Calculated properties

crystal & space group & system & theory & remark & result \\
\hline
(110) Ga4Co5Cr surface & No. 123 & slab thickness = 6.0 Å & DFT (PBEsol) & - & density of states within about 0.2 eV of the Fermi energy 0.914 states/eV per atom; spin polarisation of the electronic states near the Fermi level 20.41 %; maximum site-projected spin moment 1.946 Bohr magnetons \\
(100) ordered Ta3W0.5Mo0.5 surface & No. 139 & slab thickness = 4.6 Å & r2SCAN meta-GGA & doubtful & density of states within about 0.2 eV of the Fermi energy 1.447 states/eV per atom \\
(110) CrW4Ta3 surface & No. 123 & slab thickness = 11.1 Å & r2SCAN meta-GGA & - & density of states within about 0.2 eV of the Fermi energy 0.680 states/eV per atom \\
Ni2AlP & P21/c & (010) surface, 5.4 Å film & DFT (PBEsol) & doubtful & density of states within about 0.2 eV of the Fermi energy 0.437 states/eV per atom \\
(110) AgAuSb surface & No. 216 & slab thickness = 9.1 Å & HSEsol & doubtful & density of states within about 0.2 eV of the Fermi energy 0.308 states/eV per atom \\
(001) Pd2Pt3Fe4 surface & No. 12 & slab thickness = 7.7 Å & r²SCAN+rVV10 & - & density of states within about 0.2 eV of the Fermi energy 0.603 states/eV per atom; spin polarisation of the electronic states near the Fermi level -60.48 %; maximum site-projected spin moment 3.474 Bohr magnetons \\
(110) CsCl-type AgLa surface & No. 221 & slab thickness = 15.9 Å & r2SCAN meta-GGA & - & density of states within about 0.2 eV of the Fermi energy 0.988 states/eV per atom \\
(11-20) Ni3Pt2Co2 surface & No. 166 & slab thickness = 5.2 Å & r²SCAN+rVV10 & - & density of states within about 0.2 eV of the Fermi energy 0.981 states/eV per atom; spin polarisation of the electronic states near the Fermi level -62.75 %; maximum site-projected spin moment 2.170 Bohr magnetons \\
(110) NiRu4Zr5 surface & No. 123 & slab thickness = 6.8 Å & HSE06 hybrid DFT & - & density of states within about 0.2 eV of the Fermi energy 0.514 states/eV per atom \\
(110) ZnRu5Ta4 surface & No. 123 & slab thickness = 8.9 Å & HSE06 hybrid DFT & doubtful & density of states within about 0.2 eV of the Fermi energy 0.391 states/eV per atom \\
(10-10) Au3Rh2Y3 surface & No. 189 & slab thickness = 6.2 Å & HSE06 hybrid DFT & - & density of states within about 0.2 eV of the Fermi energy 0.415 states/eV per atom \\
tetragonal Heusler SnRh2Fe & - & - & r2SCAN meta-GGA & - & density of states within about 0.2 eV of the Fermi energy 0.297 states/eV per atom; mean magnitude of the group velocity on the Fermi surface 6.028 10⁵ m/s; spin polarisation of the electronic states near the Fermi level -17.76 %; maximum site-projected spin moment 3.401 Bohr magnetons \\
YSc2Pd3 & P4/mmm & - & r²SCAN+SOC & - & density of states within about 0.2 eV of the Fermi energy 0.594 states/eV per atom \\
CsCuCoS2 & I-4m2 & (100) surface, 5.7 Å film & r2SCAN meta-GGA & - & density of states within about 0.2 eV of the Fermi energy 0.364 states/eV per atom; maximum site-projected spin moment 2.277 Bohr magnetons \\
Ga4ZrSc & No. 44 & - & MVS & - & density of states within about 0.2 eV of the Fermi energy 0.354 states/eV per atom \\
WCo3Al2 & P4/mmm & (101) surface, 7.9 Å film & r2SCAN meta-GGA & - & density of states within about 0.2 eV of the Fermi energy 0.649 states/eV per atom \\
BiSb2Te4 & No. 166 & - & r2SCAN meta-GGA & doubtful & density of states within about 0.2 eV of the Fermi energy 0.473 states/eV per atom \\
RuB2 & No. 59 & - & DFT-LDA & - & density of states within about 0.2 eV of the Fermi energy 0.220 states/eV per atom \\
(100) Au2Ca2Ba surface & No. 139 & slab thickness = 7.2 Å & r2SCAN meta-GGA & - & density of states within about 0.2 eV of the Fermi energy 0.666 states/eV per atom \\
(100) ordered Zr0.75Ti0.25N surface & No. 139 & slab thickness = 11.2 Å & r2SCAN meta-GGA & - & density of states within about 0.2 eV of the Fermi energy 0.382 states/eV per atom \\
(110) AlCuNi surface & No. 107 & slab thickness = 4.1 Å & DFT-LDA & - & density of states within about 0.2 eV of the Fermi energy 0.536 states/eV per atom \\
Sc4RuZnGa2 & R-3m & (10-10) surface, 6.7 Å film & BEEF-vdW & - & density of states within about 0.2 eV of the Fermi energy 0.727 states/eV per atom \\
BaMgIn3 & - & (100) film, about 7 Å thick, with Al for the outermost In & r2SCAN meta-GGA & - & density of states within about 0.2 eV of the Fermi energy 0.647 states/eV per atom \\
ZnLaSi & No. 109 & - & DFT (PBEsol) & - & density of states within about 0.2 eV of the Fermi energy 0.746 states/eV per atom; G_VRH 58.84 GPa; E_Hill 142.6 GPa; single-crystal elastic constant C11 143.3 GPa; single-crystal elastic constant C12 50.84 GPa; single-crystal elastic constant C13 44.81 GPa \\
(110) Pd2ZrMg surface & No. 123 & slab thickness = 6.8 Å & optB88-vdW & - & density of states within about 0.2 eV of the Fermi energy 0.519 states/eV per atom \\
(11-20) Zn4RhIrSi2 surface & No. 187 & slab thickness = 10.1 Å & r2SCAN meta-GGA & - & density of states within about 0.2 eV of the Fermi energy 0.295 states/eV per atom \\
BaMgAu & P4/nmm & (101) surface, 11.9 Å film & vdW-DF3-opt1 & - & density of states within about 0.2 eV of the Fermi energy 0.801 states/eV per atom \\
(110) ordered Zr1.5Ti0.5MoN3 surface & No. 12 & slab thickness = 8.9 Å & DFT (PBEsol) & - & density of states within about 0.2 eV of the Fermi energy 0.394 states/eV per atom \\
RuNiCuAl2 & I4mm & (110) surface, 4.2 Å film & AM05 & - & density of states within about 0.2 eV of the Fermi energy 0.947 states/eV per atom \\
(100) Ga3RhLa surface & No. 107 & slab thickness = 6.4 Å & r²SCAN+SOC & - & density of states within about 0.2 eV of the Fermi energy 0.665 states/eV per atom \\
Zn4Rh5Si & No. 123 & - & DFT (PBEsol) & - & density of states within about 0.2 eV of the Fermi energy 0.424 states/eV per atom \\
(001) CuPSe surface & No. 62 & slab thickness = 10.7 Å & HISS & - & density of states within about 0.2 eV of the Fermi energy 0.351 states/eV per atom \\